IrCl₃* on Cl-precovered Ir(111), 7.8 Cl nm⁻², cell cross-section 1.03 nm^2 / rev-vdW-DF2 (remark: the layer rearranges into a higher form than its reference, and a lower one may exist; an adsorbed state may be short-lived; the search may have missed a lower arrangement of the layer) / shortest Ir(adsorbate)–Ir(surface) bond length: 2.57 Å / shortest Cl–Ir bond length between adsorbate and surface: 2.37 Å / longest Ir–Cl bond in the adsorbed species: 2.33 Å